crystal & case & functional & remark & result \\
\hline
low-density a-InGaZnO₄ (ρ = 4.75 g/cm³) & O atom (bonded to 3 In; 3.19 Å from the defect) at interstitial H (charge -1; as a hydroxyl; nearest metals In at 2.7 Å, In at 2.8 Å, In at 2.8 Å, Ga at 2.8 Å and Ga at 2.9 Å) & LAK on r2SCAN geometries & such values missed their lab check; a learned potential made the glass; it may ionize in a larger cell; metals trap two of the electrons, and in HSE06 such forms are almost never as stable as charge +1; includes a lasting rearrangement of the glass & ¹⁷O C_Q 4.89 MHz \\
pristine TiN(100) & MoOCl4 adsorbed on a full inhibitor layer of ethanol (bound by EtOH → C2H5O* + ½ H2; 6.7 per nm²), less one molecule per cell,, 1.78 nm² cell & transition-state theory on r2SCAN+rVV10 & not checked against measurements; with estimated vibrations & Arrhenius activation energy for molecular desorption (400 °C) 3.12 eV; log10 of the desorption prefactor of the molecularly adsorbed species in s⁻¹ at 400 °C 18.9; common logarithm of k_des in s⁻¹ for the molecularly adsorbed species leaving intact at 250 °C -11.2; common logarithm of k_des in s⁻¹ for the molecularly adsorbed species leaving intact at 400 °C -4.4; common logarithm of k_des in s⁻¹ for the molecularly adsorbed species leaving intact at 550 °C -0.2 \\
amorphous SiO2 of low density & one He atom & r2SCAN on r2SCAN+rVV10 geometries & not checked against measurements; the glass is a bond-switching model & E_sol (most stable site, vs. free gas, < 0 if bound, median of 5 cells) -0.01 eV \\
H-containing amorphous SiOCN (11 at.% H, simulated as Si₄₀O₄₀N₁₈C₁₀H₁₄) & reaction Si-O + NH3 → Si-NH2 + H-O of one molecule with one Si-O bond, at one 1.65 Å bond picked for a low transition state and for a low product, with the attacked Si bonded to 2 O and 2 N, and the leaving O to 2 Si at an angle of 134° to the bond & PBE0-D3(BJ) on r2SCAN+rVV10 geometries & not checked against measurements; the glass is a bond-switching model & encounter complex energy relative to the infinitely separated molecule and glass -0.64 eV \\
isolated neutral K–Ir atom pair & lowest electronic state found, head-on collision, by centre-of-mass energy & scalar-relativistic r2SCAN & not checked against measurements; lacks spin-orbit coupling, which matters here & closest-approach distance at 1 eV 1.876 angstrom; closest-approach distance at 3 eV 1.742 angstrom; closest-approach distance at 10 eV 1.537 angstrom; closest-approach distance at 30 eV 1.325 angstrom; closest-approach distance at 100 eV 1.070 angstrom \\
CoSi₂(221) & fluorite structure, unreconstructed, terrace ending in a whole Si-Co-Si layer, vicinal to (111), third lowest-energy edge termination in PBEsol at midway chemical potentials, whose least coordinated atom is Co with 4 neighbours, with 1 fewer Si atom per period than the crystal and its terraces would have & r2SCAN+rVV10 on rescaled PBEsol geometries & not checked against measurements; run without spin, though a magnetic state lies lower & E_surf (chemical potentials midway between the pure elements' limits) 2.5 J m⁻² \\
adsorbed C₂H₂ on Pt(111) & - & optB88-vdW//rev-vdW-DF2 & the same calculation in rev-vdW-DF2 missed its lab check & surface binding energy of the adsorbate, Eb (negative if bound) -2.54 eV; E_form using CH₄ gas and H₂ gas as references 1.89 eV \\
monoclinic (P21/c) HfO2 with La on 3.12% of the cation sites, Sc on 3.12% of the cation sites and compensating vacancies on 1.56% of the O sites & stress-free, one quasi-random Hf30LaScO63 cell & LDA & not checked against measurements & shortest lattice parameter of the pseudocubic cell 5.060 angstrom; median of the three pseudocubic lattice parameters 5.154 angstrom; longest cell edge in the pseudocubic setting 5.224 angstrom \\
orthorhombic IrSi & - & r2SCAN with spin–orbit coupling & not checked against measurements; the phonons aren't converged; the lattice has imaginary phonons at 295 K in one or more functionals & resistivity–mean free path product for transport along a, constant-λ approximation 66.3 ×10⁻¹⁶ Ω m²; ρλ along the b axis at constant λ 8.35 ×10⁻¹⁶ Ω m²; ρλ along the c axis at constant λ 26.3 ×10⁻¹⁶ Ω m²; directionally averaged resistivity–mean free path product, constant-λ approximation 17.4 ×10⁻¹⁶ Ω m² \\
free-standing (110) slab of monoclinic (P21/c) Hf₀.₅Zr₀.₅O₂ with 7 cation layers & Hf and Zr in alternate planes, bare & one-shot HSE06 on r2SCAN+rVV10 orbitals and geometries & not checked against measurements; the k-mesh can miss a band edge & surface ionization potential on the side where the vacuum level lies higher 6.52 eV; ionization energy of the surface with the lower vacuum level 6.38 eV; electron affinity (E_vac − EC), higher-E_vac face 1.58 eV; EA (lower-vacuum-level face) 1.44 eV; calculated band gap (counting any surface states) 4.9 eV \\
a-Si₃N₄ surface bearing 4.3 NH₂ groups and 4.3 NH groups per nm² & reaction [C7H5O2]* + MoCl5 → Cl* + [C7H5O2]MoCl4 at a full inhibitor layer of benzoic acid (bound by PhCOOH + NH2* → C7H5O2* + NH3; 4.3 per nm²), 1.16 nm² cell & r2SCAN+rVV10 & not checked against measurements; from a constrained structure, not a true saddle; its edge-sharing tetrahedra may be unusually reactive; one patch of a glass that a learned potential made; the slab has a lower form & apparent activation energy relative to the separated reactants 3.56 eV; activation energy from the adsorbed state 4.22 eV \\
antipolar orthorhombic HfO₂ (Pbca) with 6.25 cat.% Y, 3.12 cat.% Ce and charge-compensating oxygen vacancies (1.56% of O sites) & stress-free, one quasi-random Hf29Y2CeO63 cell & GGA-PBEsol & not checked against measurements & ΔE vs. Pca2_1 -8.3 meV per formula unit \\